Be2Si2BiSb3 (space group C2, #5) by TM → computed smallest valence-to-conduction band gap at the same k-point 0.711 eV
Sn4AsI3Br2 (space group C2/m, #12) by PBEsol → volume 34.8 Å³ per atom
MgCd2Be2Te5 (space group I-4m2, #119), sheared by +2.25% between the [001] and [110] axes by HSE06 → computed smallest valence-to-conduction band gap at the same k-point 2.442 eV
AlZrZnSn (space group Pmmm, #47) by PET-MAD-S 1.6 (machine-learned potential) (remark: without LO-TO splitting) → ω_max(Γ) 302 cm⁻¹
Mg2BiSbO6 (space group R-3) by PBEsol → lowest zone-center optical phonon frequency (negative if imaginary) 106.4 cm⁻¹, one-third of the trace of the high-frequency dielectric tensor 4.595, static refractive index n(0) averaged over directions 2.144, Δn (ne − no) 0.213
Hg3STeSe (space group P21, #4) by LDA → ΔH_mix relative to Hg3SSe2 (Cmc21) and Hg3STe2 (Cmc21) 1.499 meV per atom
BeHgS2 (space group R3m, #160) by PBEsol (remark: without LO-TO splitting) → ω_max(Γ) 588 cm⁻¹
Sb3Te2 (space group R-3m, #166) by PET-OMAD-S (machine-learned potential) (remark: doubtful: it relaxed to a cell whose proportions differ from the given one's by over 8%) → Voigt–Reuss–Hill shear modulus 12.57 GPa, Hill-averaged Young's modulus 34.42 GPa, elastic modulus C11 67.95 GPa, elastic modulus C12 30.11 GPa, elastic modulus C13 36.44 GPa, elastic modulus C33 52.60 GPa
ScAuGe (space group F-43m, #216) by HSE12 → computed bandgap 0.64 eV
Hf4Ni4AlGaSb2 (space group I-4, #82) by PBEsol+U (remark: doubtful: it includes the strain energy of another functional's geometry) → ΔH_mix relative to Hf2Ni2AlSb (I-42d) and Hf2Ni2GaSb (I-42d) 0.404 meV per atom
ZrTiAu8 (space group P4/m) by PBEsol (remark: doubtful) → electronic density of states near the Fermi level (within about 0.2 eV) 0.521 states/eV per atom
NbTa2 (space group Fd-3m) by PBEsol → unscreened plasma energy averaged over polarisation directions 3.671 eV, bulk resistivity × MFP, directional mean 11.17 10⁻¹⁶ Ω m², Voigt-Reuss-Hill Poisson ratio ν_VRH 0.373, longitudinal wave speed cL in a polycrystal 4.432 km/s, transverse acoustic velocity vT in polycrystalline form 1.992 km/s, Debye temperature derived from elastic moduli 253.2 K
NiMn (space group R-3m, #166) by HSE06 → electronic density of states near the Fermi level (within about 0.2 eV) 0.335 states/eV per atom, spin polarization around the Fermi energy -29.26 %, largest local magnetic moment (spin contribution) 4.046 Bohr magnetons
Ti2TaSi6 (space group C222, #21) by r2SCAN → computed bandgap 0.00 eV
GaAl5As6 (space group C222, #21) by PET-MAD-S 1.6+D3(BJ) (machine-learned potential) → orientation-averaged phonon thermal conductivity at room temperature 45.03 W/mK, directionally averaged lattice thermal conductivity at room temperature without isotope scattering 45.48 W/mK
CsNaCd2Sb2 (space group P-3m1, #164) by HSE06 → lowest zone-center optical phonon frequency (negative if imaginary) 43.39 cm⁻¹